tantalum(III) nitride (TaN) [P-6m2], diffusion of interstitial helium, at the highest saddle for diffusion along [001], He next to 3 Ta and 3 N / r2SCAN meta-GGA / vibrational energy ħω of He in the fixed host (lower of two modes across the path): 97 meV / vibrational energy ħω of He in the fixed host (higher of two modes across the path): 97 meV